DFT results

compound  symmetry  case  expt.  method  remark  result
CsCl  Pm-3m  ε_biax = -1.5% in the (110) plane  unstrained CsCl (Pm-3m): electronic permittivity 2.6 (table mostly at 300 K)  DFT (LDA)  -  lowest ω_opt(Γ) (< 0 if imaginary) 109.0 cm-1; orientationally averaged electronic relative permittivity εr,∞ 3.199
Lu3ZrP4  Pm-3m  -  -  PET-OMAD-S (machine-learned potential)  -  lowest ω_opt(Γ) (< 0 if imaginary) 48.51 cm-1
rutile TiO2  P42/mnm  (001) in-plane biaxial strain of +1%, no out-of-plane cell relaxation  -  DFT-PBEsol  doubtful  lowest ω_opt(Γ) (< 0 if imaginary) -58.55 cm-1
SnSiO4  Cmmm  strained +4.5% in shear between [001] and [010]  -  DFT (r2SCAN)  -  lowest ω_opt(Γ) (< 0 if imaginary) 149.6 cm-1; orientationally averaged electronic relative permittivity εr,∞ 3.747; orientationally averaged refractive index in the long-wavelength limit 1.936
InB3P4  P-43m  -  -  DFT-PBEsol  -  lowest ω_opt(Γ) (< 0 if imaginary) 126.3 cm-1
Al2GaAs3  I-4m2  -  -  PET-MAD-S 1.6 (machine-learned potential)  -  lowest ω_opt(Γ) (< 0 if imaginary) 85.88 cm-1
NiAs-type AlP  -  ε_biax = +0.5% in the (0001) plane  -  DFT-PBE  -  lowest ω_opt(Γ) (< 0 if imaginary) 179.3 cm-1
BN  P63/mmc  ε_biax = +1% in the (0001) plane  -  rVV10  -  lowest ω_opt(Γ) (< 0 if imaginary) 35.53 cm-1
ZnBa2TeO6  Fm-3m  ε_biax = -2% in the (001) plane  -  PET-OMAD-S (machine-learned potential)  -  lowest ω_opt(Γ) (< 0 if imaginary) -32.10 cm-1
NiRuSi  F-43m  -  -  DFT (LDA)  -  lowest ω_opt(Γ) (< 0 if imaginary) 229.3 cm-1
MgHgSe2  P-4m2  -  -  PET-OMAD-S (machine-learned potential)  -  lowest ω_opt(Γ) (< 0 if imaginary) 32.94 cm-1
C  Fd-3m  -1% uniaxial strain along [001]  -  vdW-DF-cx  -  lowest ω_opt(Γ) (< 0 if imaginary) 1317 cm-1
rhombohedral Ni3Se2  R32  -1% biaxial strain in the (0001) plane  -  DFT (LDA)  -  lowest ω_opt(Γ) (< 0 if imaginary) 160.6 cm-1
NiSi2  Fm-3m  -2.25% uniaxial strain along [110], other dimensions held  -  DFT-PBE  -  lowest ω_opt(Γ) (< 0 if imaginary) 301.6 cm-1
TaAs  I41md  (001) in-plane biaxial strain of -2.25%, no out-of-plane cell relaxation  -  SevenNet-0+D3(BJ) (machine-learned potential)  -  lowest ω_opt(Γ) (< 0 if imaginary) 89.09 cm-1
MgSrSe2  R-3m  ε_biax = -1.5% in the (0001) plane  -  DFT-PBEsol  -  lowest ω_opt(Γ) (< 0 if imaginary) 118.2 cm-1
Sr6N2PSb  P4/mmm  on the lattice of Ca6N2PSb  -  PET-OMat-S (machine-learned potential)  -  lowest ω_opt(Γ) (< 0 if imaginary) 37.23 cm-1
delta1-MoN  -  -  -  DFT (LDA)  -  lowest ω_opt(Γ) (< 0 if imaginary) 528.8 cm-1
BiRuCe2O6  P4/mmm  -  -  SevenNet-0 (machine-learned potential)  -  lowest ω_opt(Γ) (< 0 if imaginary) -284.9 cm-1
Hg2SeTe  R3m  P = 3 GPa  -  DFT-PBEsol  -  lowest ω_opt(Γ) (< 0 if imaginary) 11.30 cm-1
α-Ga2O3  -  -  -  GFN1-xTB (tight binding)  -  lowest ω_opt(Γ) (< 0 if imaginary) 77.76 cm-1
Ga2TeSe  P-6m2  -  -  PET-OMat-S+D3(BJ) (machine-learned potential)  -  lowest ω_opt(Γ) (< 0 if imaginary) 18.75 cm-1
Li3N  P6/mmm  ε_biax = +1% in the (0001) plane  -  DFT-PBEsol  doubtful  lowest ω_opt(Γ) (< 0 if imaginary) -78.95 cm-1
sphalerite ZnTe  -  ε_biax = +2.4% in the (001) plane  -  DFT-PBEsol  -  lowest ω_opt(Γ) (< 0 if imaginary) 173.5 cm-1
TiRb2Cl4Br2  Imm2  -  -  DFT-PBEsol  -  lowest ω_opt(Γ) (< 0 if imaginary) 36.21 cm-1
In3GaSb4  R3m  -  -  PET-MAD-S 1.6 (machine-learned potential)  -  lowest ω_opt(Γ) (< 0 if imaginary) 19.75 cm-1
cuprite (Cu2O)  -  -  -  PBE+U  -  lowest ω_opt(Γ) (< 0 if imaginary) 57.78 cm-1
Sb4GaVS10  Cm  -  -  PET-MAD-S 1.6 (machine-learned potential)  -  lowest ω_opt(Γ) (< 0 if imaginary) 28.15 cm-1
wurtzite AlN  P63mc  at 3 GPa  AlN (P63mc) at ambient pressure: electronic permittivity 4.6, refractive index 2.15 (infrared)  DFT-PBE  -  lowest ω_opt(Γ) (< 0 if imaginary) 235.8 cm-1; orientationally averaged electronic relative permittivity εr,∞ 4.532; orientationally averaged refractive index in the long-wavelength limit 2.129; signed birefringence (nε − nω) 0.051
Rh2Th  P63/mmc  P = 4.5 GPa  -  DFT-PBEsol  -  lowest ω_opt(Γ) (< 0 if imaginary) 66.94 cm-1
SnTi3  Pm-3m  -  -  DFT-PBE  -  lowest ω_opt(Γ) (< 0 if imaginary) 156.6 cm-1
Zn2HgMgTe4  P-4m2  -  -  PBE+D3  -  lowest ω_opt(Γ) (< 0 if imaginary) 16.08 cm-1